When Co on Ti's site in rutile TiO2 [P42/mnm] (charge +1, spin 1, about C1 symmetry) is calculated with r2SCAN on HSE06 geometries (remark: this charge is never the stable one), the total spin population on the Co atoms is 0.64 electrons, the total spin population on the O atoms is 1.45 electrons and the total spin population on the Ti atoms is -0.08 electrons. We ran r2SCAN on HSE06 geometries on Co_Ge in Ge-I (at the measured lattice, charge -1, spin 1, about C3v symmetry) (remark: sensitive to the k-mesh) and found that its total spin population on the Co atoms is 1.89 electrons and its total spin population on the Ge atoms is 0.11 electrons. When Co_Si in zinc-blende Si0.5Ge0.5 (an ordered alloy, charge -1, spin 1, about Cs symmetry) is calculated with DD-PBE0 on HSE06 geometries, the total spin population on the Co atoms is 1.77 electrons, the total spin population on the Ge atoms is 0.10 electrons and the total spin population on the Si atoms is 0.14 electrons. When Co_Ti in tetragonal O3SrTi (charge -2, spin 3/2, about Ci symmetry) is calculated with PBEsol on HSE06 geometries (remark: some of the distortion may be the host's own), the total spin population on the Co atoms is 2.59 electrons, the total spin population on the O atoms is 0.45 electrons, the total spin population on the Sr atoms is -0.01 electrons and the total spin population on the Ti atoms is -0.03 electrons.